| crystal | symmetry | system | functional | result |
|---|---|---|---|---|
| tetragonal Nb8Hf intermetallic | I4/mmm | - | LDA | mean atomic volume 18 A^3/atom |
| orthorhombic Zn3Se2Te | Imm2 | (001) plane strained biaxially by -3% | MN15-L | calculated band gap 1.7 eV |